Computed values

We ran LDA on a (100)-oriented Cu2Sb-type diiron arsenide surface (7.3 Å thick layer) and found that its E_vac − E_F is 4.69 eV.

We ran PBE on hexagonal TiNbAlC (P6₃mc) and found that its length of lattice vector a is 3.078 angstrom, its cell length c is 13.92 angstrom, its ρ is 5.228 g/cm³, its average nearest-neighbor distance ⟨d_NN⟩ is 2.322 angstrom and its minimum nearest-neighbour distance is 2.110 angstrom.

We ran PBE on the (111) surface of fluorite-type LuH2 (Fm-3m) (11.6 Å film) and found that its E_vac − E_F is 3.01 eV.

We ran PBEsol on rhombohedral Cs₂LiGaCl₆ (R-3m) and found that its hole effective mass (harmonic mean over directions) is 1.573 m₀.